Calculated properties

Crystal  System  Method  Remark  Result
unsupported 8-cation-layer (011) slab cleaved from ferroelectric o-ZrO2 (Pca21)  polar axis c, with 1 × (O replaced by NH) on each face per 38 Å² cell  r²SCAN+rVV10  not checked against measurements; it may have no barrier to the lower form; only metastable  average cation Bader charge in cation layer 7 (counted from the positive polar surface) 2.63 e; average cation Bader charge in cation layer 8 (counted from the positive polar surface) 2.58 e
a free-standing (112) film of 8 cation layers cut from tetragonal (P42/nmc) Hf0.5Zr0.5O2  indexed on a 3.6 × 3.6 × 5.2 Å cell, Hf and Zr in alternate planes, with 2 H2O taken up on each face per 37 Å² cell  r²SCAN+rVV10  not checked against measurements; it may have no barrier to the lower form; sensitive to the arrangement of H; only metastable  mean Bader charge of the cations in cation layer 7 from the higher-vacuum-level face 2.66 e; mean Bader charge of the cations in cation layer 8 from the higher-vacuum-level face 2.68 e